Simulation summary

[r2SCAN meta-GGA] cubic barium titanium oxide: computed VBM–CBM gap = 2.23 eV [experimental value: band gap = 3.41 eV (thermal gap from high-temperature equilibrium conductivity (above 600 C), conductivity minimum vs PO2)]
[DFT-LDA] MoTe2 (molybdenum(IV) telluride), freestanding sheet, uniaxially strained in-plane by +1%, normal to a shortest lattice vector: computed VBM–CBM gap = 0.00 eV
[vdW-DF-cx] delta-tungsten mononitride (space group P-6m2): computed VBM–CBM gap = 0.00 eV
[HSE06@PBE] In2GaAlO6 (space group R3), biaxial ε∥ = +3%, (11-20) plane: computed VBM–CBM gap = 3.39 eV
[DFT (PBEsol)] InGa4Sb5 (space group Cm): computed VBM–CBM gap = 0.00 eV
[DFT (PBE)] T′-neodymium copper oxide (space group I4/mmm), +1.8% shear, axes [100] and [001]: computed VBM–CBM gap = 0.00 eV
[HSE06 hybrid DFT] MgIn2S4 (space group Fd-3m): computed VBM–CBM gap = 2.79 eV
[HSE06 hybrid DFT] CuNbO3 (space group R-3c), biaxial ε∥ = +2%, (0001) plane: computed VBM–CBM gap = 1.36 eV [experimental value: unstrained CuNbO3 (phase not stated): band gap = 2.0 eV (approximate)]
[DFT (PBE)] K5AgS3 (space group P-62m), biaxially strained by +3% in the (0001) plane, cell otherwise fixed: computed VBM–CBM gap = 1.10 eV
[PBE0@PBE] wurtzite GaN (space group P63mc), -1.5% biaxial strain in the (0001) plane: computed VBM–CBM gap = 3.68 eV [experimental value: unstrained GaN (2H, P63mc): band gap = 3.39 eV (300 K)]
[DFT (PBEsol)] Al3NP2 (space group P3m1), at the lattice parameters of Ga3NP2 (remark: doubtful: the gap is so narrow that the bands may be crossed or inverted): computed VBM–CBM gap = 0.09 eV
[r2SCAN meta-GGA] cubic CaCoO3, external pressure of 12 GPa: computed VBM–CBM gap = 0.00 eV
[LAK] LiAlO2 (lithium metaaluminate) (space group P4mm), at the lattice parameters of LiGaO2: computed VBM–CBM gap = 1.14 eV
[PBE0@PBE] wurtzite aluminum monophosphide, biaxially strained by -3.6% in the (11-20) plane, cell otherwise fixed: computed VBM–CBM gap = 2.83 eV [experimental value: unstrained AlP (F-43m): band gap = 2.45 eV (300 K)]
[GW (G0W0@PBE)] WMoTe4 (space group P-6m2): computed VBM–CBM gap = 1.05 eV
[DFT (PBE)] Sr6Ru2ZnO12 (space group C2/m), external pressure of 9 GPa: computed VBM–CBM gap = 0.00 eV
[WC] RuTiCN (space group P63mc): computed VBM–CBM gap = 0.00 eV
[r2SCAN meta-GGA] W3Co2Ni (space group P-3m1): computed VBM–CBM gap = 0.00 eV
[DFT (PBE)] AgCuCoAl (space group F-43m), at 10 GPa: computed VBM–CBM gap = 0.00 eV
[HSE06 hybrid DFT] LiAg3Cl4 (space group P-43m): computed VBM–CBM gap = 3.44 eV
[DFT-LDA] HgSe (mercury(II) selenide) (space group P3221): computed VBM–CBM gap = 0.51 eV [experimental value: HgSe (F-43m): band gap = 0.0 eV (zero-gap material)]
[PBE0] Sn7Si (space group P3m1), -0.75% biaxial strain in the (10-10) plane (remark: doubtful: the step to a band edge, which was taken from another method's bands, may not hold here): computed VBM–CBM gap = 0.52 eV
[DFT (PBE)] SrCaTiSnO6 (space group Pmmm), external pressure of 10 GPa: computed VBM–CBM gap = 3.10 eV
[r²SCAN+rVV10] MgCu2 (space group I4/mmm), uniaxial strain ∥ [100]: +3%: computed VBM–CBM gap = 0.00 eV [experimental value: unstrained MgCu2 (Fd-3m): band gap = 0 eV (metallic, no gap)]